Computed values

Within r²SCAN, BaPbZr2O6 in R3 is found to have a magnetic moment per atom of 0.00 μB per atom.
orthorhombic Li₂S₃Si in Cmc2₁, #36 was studied in HSE06, where its magnetic moment per atom equals 0.00 μB per atom.